Computed values

[DD-PBE0 on HSE06 geometries] w-aluminum nitride, Hg(Al) center, charge +1, spin 1, about Cs symmetry, nucleus: Al with 4 N at 1.87 to 1.89 Å, 1.89 Å from the atom with the most spin, mean of 2 alike (remark: the sign means little, as η is near 1): aluminum-27 nuclear quadrupole coupling eQV_zz/h = 3.70 MHz
[DD-PBE0 on HSE06 geometries] alpha-Al2O3 in R-3c, Ga on Al's site next to Hf on Al's site, charge 0, spin 1/2, about C3 symmetry, nucleus: Al with 6 O at 1.84 to 1.99 Å, 3.37 Å from the atom with the most spin, mean of 3 alike (remark: this charge is never the stable one): aluminum-27 nuclear quadrupole coupling eQV_zz/h = -3.07 MHz, Voronoi spin population of the atom = 0.001 electrons